We ran rev-vdW-DF2//r²SCAN+rVV10 on NH₃ adsorbed on hydroxylated α-cristobalite SiO₂(101) with 4.9 single Si–OH groups per nm² (molecularly adsorbed at 0.61 per nm²) (remark: the same calculation in r2SCAN+rVV10 missed its lab check) and found that its adsorption energy (negative if bound) is -0.70 eV.

When F adatom on amorphous Al₂O₃ with 7.2 OH/nm² (areal density of adsorbates: 0.90 nm⁻²) is calculated with r²SCAN+rVV10 (remark: not checked against measurements; one small patch, and a learned potential made the glass; the surface is metastable, as it has a lower form; a bond of the surface opens), the adsorption energy (negative if bound) is -2.59 eV and the E_ad referenced to 0.5 F₂ is -1.73 eV.

We ran r²SCAN+rVV10 on Ta(NMe2)5 adsorbed on Si(100)-(2×1), with one OH and one H on each dimer, and every OH on the same side of the row (molecularly adsorbed at 0.85 per nm²) (remark: not checked against measurements) and found that its adsorption energy (negative if bound) is -0.94 eV.

When GaMe3 adsorbed on amorphous HfO2 with 6.7 F per nm² (molecularly adsorbed at 0.84 per nm²) is calculated with RPBE-D3//r²SCAN+rVV10 (remark: not checked against measurements; one small patch, and a learned potential made the glass; the surface is metastable, as it has a lower form), the adsorption energy (negative if bound) is -0.90 eV.